Simulation summary

[r²SCAN on HSE06 geometries] diamond cubic Si, (Pt_Si–C_i) defect complex, charge +1, spin 1/2, about Cs symmetry, nucleus: Si with 1 C at 1.81 Å, 3 Si at 2.34 to 2.44 Å and 1 Pt at 2.45 Å, 1.81 Å from the atom with the most spin (remark: the isotropic part lacks core polarization): ²⁹Si Fermi contact term = 33.3 MHz, ²⁹Si anisotropic HFCC A_aniso (A∥ = A_iso + 2A_aniso) = -1.54 MHz
[optB88-vdW//r²SCAN+rVV10] amorphous Si3N4 film surface with NH2 and NH site densities of 4.3 and 4.3 nm⁻², respectively, tetrakis(tert-butoxo)hafnium adsorbed on a full inhibitor layer of acetic acid (bound by AcOH + NH2* → C2H3O2* + NH3; 4.3 per nm²), surface cell area 1.16 nm² (remark: not checked against measurements; crowded by its periodic images; one patch of a glass that a learned potential made; the slab has a lower form): adsorption energy of the intact molecule, negative when bound = -1.34 eV
[r²SCAN with half a core hole] underdense amorphous InGaZnO4 of density 5.24 g/cm³, O atom (neighbours Zn at 1.82 Å (which has 3 O), Ga at 1.88 Å (4 O), Zn at 1.90 Å (4 O); 2.99 Å from the defect) at an O vacancy (charge 0; the missing O was bonded to 2 Ga and 1 Zn; nearest metals Ga at 1.6 Å, Ga at 1.7 Å, Zn at 2.6 Å, Ga at 3.3 Å and Zn at 3.5 Å), 1 eV smearing, energy calibration from the experimental ZnO peak position (remark: not checked against measurements; a learned potential made the glass): O K-edge σ_abs at peak 1 of 4 = 0.44 Mb, σ_peak (O K-edge, 2nd of 4 peaks) = 0.91 Mb, O K-edge XANES intensity at the top of peak 3 of 4 (as a cross section) = 1.17 Mb, photoabsorption cross-section σ at O K-edge peak 4 of 4 = 0.53 Mb
[PBEsol ΔSCF on HSE06 geometries] HfSiO4/Si(001), O atom (bonded to 2 Si at 1.64 to 1.65 Å with an angle of 141°; 4.1 Å from the defect's centre; 0.1 Å into the Si from the interface) at a Si dangling bond (backed by three Si) (charge 0; spin moment 1 μB; 0.7 Å into the Si from the interface) in a stack (remark: atoms' shifts narrowly missed their lab check; one small model of the interface; the mean of any spin-split line): change in the same atom's O 1s binding energy on introducing the defect = 0.01 eV
[optB88-vdW//rev-vdW-DF2] elementary step CH3O* + * → CH3* + O* on NiSi2(111) with Si termination (remark: the same calculation in rev-vdW-DF2 missed its lab check): barrier height from the adsorbed reactant to the transition state = 2.26 eV
[transition-state theory on rev-vdW-DF2//r²SCAN+rVV10] NH2/NH3-terminated AlN(0001), with NH2 on 3/4 and NH3 on 1/4 of the topmost Al atoms, reaction N-H* + Mo(NtBu)2(NMe2)2 → N-Mo(NtBu)2(NMe2)* + HNMe2 (Mo(NtBu)2(NMe2)2 = bis(tert-butylimido)bis(dimethylamido)molybdenum), 1.00 nm² supercell, gas pressure 10 Pa (remark: this method missed its lab check on sticking probabilities; a lower path may exist; crowded by its periodic images; the polar slab has an unscreened field): Arrhenius activation energy for reaction from the adsorbed state (250 °C) = 1.29 eV, log10(k/s⁻¹) from the adsorbed state at 250 °C = -3.5
[r²SCAN+rVV10//rev-vdW-DF2] reaction Al(CH3)(Cp)* → Al(Cp)* + CH3* on Al/Ir-terminated IrAl(110) (remark: the same calculation in rev-vdW-DF2 missed its lab check): barrier height from the adsorbed reactant to the transition state = 1.72 eV
[r2SCAN] amorphous In-Ga-Zn oxide (In:Ga:Zn = 2:2:1), O atom (bonded to 3 In and 1 Ga; 2.24 Å from the defect) at interstitial H (charge +1; as a hydroxyl; nearest metals Ga at 2.4 Å, Zn at 2.6 Å, In at 2.7 Å, Ga at 2.8 Å and In at 2.9 Å) (remark: such values missed their lab check; a learned potential made the glass): ¹⁷O quadrupolar coupling constant C_Q = -2.86 MHz, EFG asymmetry parameter η = 0.70
[optB88-vdW on rev-vdW-DF2 geometries] bare α-Al2O3(0001), ordered monolayer of the carboxylic acid C7H6O2 (R-COOH → RCOO* + H*, R = phenyl, H* on a surface anion), 2.56 molecules per nm², 1 per cell (remark: this kind of calculation missed its lab check; such changes were mostly too negative): work function change upon coating (vacuum level shift, no band bending) = -0.32 eV
[optB88-vdW//r²SCAN+rVV10] clean ruthenium (0001) surface, reaction [C5H7O2]* + Ru(PhEt)(Et-chd) → [C5H7O2]Ru(PhEt)* + Et-chd (Ru(PhEt)(Et-chd) = (1-ethyl-1,4-cyclohexadiene)(ethylbenzene)ruthenium) at a full inhibitor layer of acetylacetone (enol) (bound by Hacac → C5H7O2* + ½ H2; 2.5 per nm²), surface cell area 1.57 nm² (remark: not checked against measurements): E(separated products) − E(separated reactants) = 1.09 eV
[r²SCAN ΔSCF] zinc blende AsGa (F-43m), (V_As–H_i) defect complex, charge +2, atom: As with 4 Ga at 2.40 to 2.50 Å, 4.0 Å from the defect (remark: such values missed their lab check; one k-point can split like atoms by about 0.3 eV): As 3d core-level shift relative to the perfect crystal = 0.60 eV, As 3d initial-state CLS vs. defect-free bulk = 0.62 eV, final-state relaxation contribution to the As 3d BE shift from the perfect-lattice value = -0.02 eV
[rev-vdW-DF2//r²SCAN+rVV10] amorphous SiO2 with 4.1 OH per nm², bis(ethylcyclopentadienyl)ruthenium adsorbed on a full inhibitor layer of (dimethylamino)trimethylsilane (bound by SiMe3(NMe2) + H* → SiC3H9* + C2H7N; 2.8 per nm²), less one molecule per cell,, 1.45 nm² cell (remark: not checked against measurements; one patch of a glass that a learned potential made; the slab has a lower form): adsorption energy of the intact molecule, negative when bound = -0.68 eV